According to LAK on r²SCAN geometries, a Zn atom (bonded to 4 O; 2.12 Å from the defect) at an O vacancy (charge +2; the missing O was bonded to 1 Ga and 2 Zn; nearest metals Ga at 2.0 Å, Zn at 2.1 Å, Zn at 2.7 Å, Ga at 3.1 Å and Ga at 3.1 Å) in a-InGaZnO$_{4}$ (cooling rate 3 K/ps) (remark: such values missed their lab check; a learned potential made the glass; the structure isn't a minimum in HSE06; includes a lasting rearrangement of the glass; the sign means little, as η is near 1) has a C_Q(⁶⁷Zn) of 14.9 MHz.